Simulation summary

Formula & Space group & Method & Remark & Result & lab value \\
\hline
Tm5ZrMnCo9Si2 & R3m, rhombohedral & PBEsol+DMFT at 600 K with a fixed double counting & 4f levels left out & spectral weight on magnetic ions normalised to the total at the poorer edge of the DMFT energy gap, assigned 0 if there is no gap or a broad band sets it 0.00 % & - \\
BaSe & Pm$\bar{3}$m & r2SCAN+rVV10 & - & theoretical density 5.82 g cm⁻³; formation energy ΔE$_{cp}$ relative to the most competing phases 154 meV atom⁻¹; E$_{coh}$ per atom 4.70 eV/atom & BaSe (B1, Fm-3m): density 5.02 g/cm³; BaSe (Fm-3m): cohesive energy 186 kcal/mol, or 4.03 eV per atom (six-coordinate structure) \\